Computed values

Task: estimate the GGA-PBE result for tetragonal Ge2ZrTiO6 (P4/mmm) (remark: doubtful: it includes the strain energy of another functional's geometry).
Answer: E_f -1.99 eV/atom

Task: estimate the GGA-PBE result for orthorhombic Au4In7Bi (Amm2) ((100) in-plane biaxial strain of +2.4%, no out-of-plane cell relaxation).
Answer: calculated electronic band gap 0.00 eV

Q: What does GLLB-SC give for trigonal ordered ZnS0.5Se0.5 (P3m1) (+1.5% biaxial strain parallel to (0001))?
A: The calculated minimum direct energy gap is 2.636 eV.

Experiment gives CaHg (Pm-3m) a formation enthalpy of -114 kJ/mol (298 K, Knudsen effusion mass spectrometry).
Task: estimate the GGA-PBEsol result for CsCl-type CaHg.
Answer: E_f -0.63 eV/atom

Q: What does GGA-PBE give for cubic Tl3NbSe4 (I-43m) (-2% biaxial strain parallel to (110))?
A: The V/N is 31.9 Å3/atom.

Task: estimate the r²SCAN+D3(BJ)-ATM result for orthorhombic AlNbO4 (Pbcn) (+2.4% biaxial strain parallel to (001)).
Answer: hole conductivity effective mass (directional harmonic mean) 1.488 m0, strain energy 14.76 meV/atom and mean in-plane stress (negative in compression) 9.556 GPa

Q: What does GGA-PBEsol give for monoclinic Li2NbO2 (C2/m)?
A: The E_f is -1.82 eV/atom.

Task: estimate the optB88-vdW result for WSTe (P-6m2) (at 1.5 GPa).
Answer: V/N 21.7 Å3/atom